crystal	case	method	result
reactant complex of the gas-phase protolysis Co(tmeda)Cl2 + CH3CH(CH3)OH → Co(CH3CH(CH3)O)(tmeda)Cl + HCl	quartet; tmeda: tetramethylethylenediamine	ωB97X-D3(BJ)	H-Cl distance (bond that the reaction forms) 2.31 Å; H-Cl Mayer bond order (bond that the reaction forms) 0.08
reactant complex of the gas-phase protolysis ScCp2Cl + N2H4 → Sc(NH2NH)Cp2 + HCl	singlet	ωB97X-D3(BJ)	H-Cl distance (bond that the reaction forms) 2.48 Å; H-Cl Mayer bond order (bond that the reaction forms) 0.06
pre-reactive complex for the protonolysis reaction MoH3Cl + H2 → MoH4 + HCl in the gas phase	triplet	ωB97X-D3(BJ)	H-Cl distance (bond that the reaction forms) 4.16 Å; H-Cl Mayer bond order (bond that the reaction forms) 0.00
gas-phase protonolysis TS for Zr(NH2)Cl3 + NH3 → Zr(NH2)2Cl2 + HCl	singlet path	ωB97X-D3(BJ)	H-Cl distance (forming bond) 1.31 Å; H-Cl Mayer bond order (forming bond) 0.86
the transition state of the gas-phase protolysis W(OH)2Cl3 + H2O → W(OH)3Cl2 + HCl	doublet path	ωB97X-D3(BJ)	H-Cl distance (forming bond) 1.39 Å; H-Cl Mayer bond order (forming bond) 0.72
gas-phase reaction HfCpCl3 + Si(NH2)(OSiH3)3 → Hf(NHSi(OSiH3)3)CpCl2 + HCl	second reactant: a molecular model of an amino group on oxide; surface modeled: silicon oxynitride	ωB97X-D3(BJ)	H-Cl distance (new bond in the second product) 1.28 Å; H-Cl Mayer bond order (new bond in the second product) 0.99
gas-phase protonolysis TS for WCl6 + CH3CH2OH → W(CH3CH2O)Cl5 + HCl	singlet path	ωB97X-V	H-Cl distance (forming bond) 1.53 Å; H-Cl Mayer bond order (forming bond) 0.54
pre-reactive complex for the protonolysis reaction MoCl4 + CH3SH → Mo(CH3S)Cl3 + HCl in the gas phase	triplet	ωB97X-D3(BJ)	H-Cl distance (bond that the reaction forms) 3.15 Å; H-Cl Mayer bond order (bond that the reaction forms) 0.00
the reactant complex of the gas-phase protolysis CuCl + HBr → CuBr + HCl	singlet	ωB97X-D3(BJ)	H-Cl distance (bond that the reaction forms) 4.80 Å; H-Cl Mayer bond order (bond that the reaction forms) 0.00
intermediate in the gas-phase protonolysis reaction SiCl(CH3)3 + PH3 → CH3Si(CH3)2PH2 + HCl	singlet, whose only reacting bonds are the old H-P and the new Si-P	ωB97X-D3(BJ)	H-Cl distance (bond that the reaction forms) 2.65 Å; H-Cl Mayer bond order (bond that the reaction forms) 0.00
reaction intermediate of PtCl2(CO)2(g) + SiHCl3(g) → Pt(SiCl3)Cl(CO)2(g) + HCl(g)	singlet, whose only reacting bonds are the old Pt-Cl and the new Pt-Si	ωB97X-D3(BJ)	H-Cl distance (bond that the reaction forms) 2.70 Å; H-Cl Mayer bond order (bond that the reaction forms) 0.03